DFT results

Zn2AsN3 in Cmc2_1 by MACE-MPA-0 (machine-learned potential) => compression modulus 136 GPa
imiterite Ag2HgS2 by r2SCAN => compression modulus 60 GPa
Zr3Pd2PtIn3 in P-62m by PBEsol => compression modulus 142 GPa
Ba2NiLi3Si2 in P3m1 by MACE-MPA-0 (machine-learned potential) => compression modulus 39 GPa
TaRh in P4/mmm by PBEsol => compression modulus 260 GPa
Y4IrNi3 in I4/mmm by SevenNet-l3i5 (machine-learned potential) => compression modulus 90 GPa
NaLiNb2S4 in P-3m1 by PBEsol => compression modulus 86 GPa
Mo2CrTiN4 in P-3m1 by MACE-MPA-0 (machine-learned potential) => compression modulus 386 GPa
BaSrCo2Rh4In8 in P2/m by PBEsol => compression modulus 74 GPa
AgCuCdSiSe4 in I-4 by PET-OMat-S (machine-learned potential) => compression modulus 54 GPa
beta-cristobalite-type GeO2 in I-42d by PBEsol => compression modulus 27 GPa [expt.: GeO2 (rutile type, P42/mnm): bulk modulus 250 GPa]
CoAsO4 in Pnc2 by r2SCAN+rVV10 => compression modulus 258 GPa
Mg3STe2 in Imm2 by PBEsol => compression modulus 42 GPa
HfTeSe4 in C2/m by r2SCAN+D3(BJ) => compression modulus 32 GPa
YAgGa in C2/m by r2SCAN => compression modulus 83 GPa
Hf2OsIn in P4/mmm by PET-OMat-S (machine-learned potential) => compression modulus 125 GPa
MgNi2Cl6 in C2/m by rVV10 => compression modulus 29 GPa
RbK5P2 in P3m1 by r2SCAN => compression modulus 16 GPa
Ag2TiGaO4 in C2/m by MACE-MPA-0 (machine-learned potential) => compression modulus 126 GPa
Pt5Cu3 in Cmmm by HSE06 => compression modulus 215 GPa
Co2Hf3Ge4 in C2/m by PET-OMat-S (machine-learned potential) => compression modulus 142 GPa
Rh7Co in Fm-3m by HSE06 (remark: not the ground state) => compression modulus 262 GPa
Co2Ti3Al3 in P4/mmm by PET-OMat-S (machine-learned potential) => compression modulus 126 GPa
Rh3Au in Pm-3m by MACE-MPA-0 (machine-learned potential) => compression modulus 206 GPa
Mg3Hg3Se5Te in P3m1, on the lattice of Cd3Hg3Se5Te by MACE-MPA-0 (machine-learned potential) => compression modulus 31 GPa
TiNi5 in Cmmm by HSE06 => compression modulus 209 GPa
SnO2 in I-42d by PBEsol => compression modulus 13 GPa [expt.: SnO2 (cassiterite, P42/mnm): bulk modulus 218 GPa (isothermal)]
L12 CrPt3 in Pm-3m by vdW-DF-cx => compression modulus 266 GPa
K3NbSe2Te2 in Fmm2 by PET-OMat-S (machine-learned potential) => compression modulus 13 GPa
Ti3CrAl2C2 in P3m1 by SevenNet-0 (machine-learned potential) => compression modulus 151 GPa
Mg2ZrNi4Ge in P4/mmm by HSE06 => compression modulus 129 GPa
Au2SnBi in P-6m2 by PET-OMat-S (machine-learned potential) => compression modulus 65 GPa